Computed values

r2SCAN+SOC gives the (110) Au1 Cu1 Hf1 Ti1 surface (P4mm, tetragonal) (9.3 Å film) a work function of 4.4 eV.

DFT-LDA gives the (101̄0) As2 Ca6 Ni1 surface (P6̄2m, hexagonal) (20.4 Å film) a work function of 2.5 eV.

r2SCAN+rVV10 gives the (110) Al3 Ga2 O8 surface (C2/m, monoclinic) (14.5 Å film) a work function of 6.9 eV.

r²SCAN predicts that the (010) In2 Ni1 surface (Fddd, orthorhombic) (9.4 Å film) has a work function of 4.2 eV.

vdW-DF-cx+SOC predicts that a film with its surfaces parallel to the (001) planes of Fe3 Pt2 (about 9 Å thick ({100} on the underlying cubic axes), with Ru for the outermost Fe) has a work function of 5.4 eV.

HSE predicts that the (010) Ag1 W7 surface (Cmmm, orthorhombic) (8.9 Å film) has a work function of 4.7 eV.

r²SCAN predicts that the (001) Cu8 Pt1 surface (I4/mmm, tetragonal) (5.4 Å film) (remark: doubtful) has a work function of 4.7 eV.

WC predicts that the (0001) In7 Mg2 surface (P3̄1m, trigonal) (7.3 Å film) (remark: doubtful: the k-mesh, or the interpolation on it, may be too coarse) has a work function of 4.3 eV.

BEEF-vdW gives a (101) film of BaCo2Si2 (about 11 Å thick (on the ordered crystal's own axes), with Pb for the outermost Si) a work function of 4.1 eV.

GGA-PBEsol gives the (010) C5 O1 Zr6 surface (C2/m, monoclinic) (4.9 Å film) a work function of 3.5 eV.

EV93 predicts that the (010) Au1 Ni3 Sn3 surface (Cm, monoclinic) (10.0 Å film) has a work function of 4.0 eV.

GGA-PBEsol predicts that the (100) Fe4 Pd3 Pt2 surface (C2/m, monoclinic) (12.0 Å film) has a work function of 4.7 eV.

HSE12s predicts that the (100) surface of BaIrRhB2 (I-4m2) (7.8 Å film) has a work function of 3.7 eV.

rev-vdW-DF2 gives an As atom occupying a S lattice site (site 2 of 2) in a sheet of Mo2 S2 Se1 Te1 (25% As) (remark: doubtful) a work function of 5.3 eV.

r2SCAN+rVV10 gives the (100) orthorhombic Pt₃Si surface (11.0 Å film) a work function of 5.1 eV.

r²SCAN gives the (110) surface of RhPd5 (P4/mmm) (5.8 Å film) a work function of 5.1 eV.